[PBE+D3(BJ)] Mo4S4Se3Te in P3m1: calculated band gap Eg = 0.00 eV
[PBE0] ScIn2AlO6 in R3, R3 ordered phase, 46% dissimilar pairs: calculated band gap Eg = 4.95 eV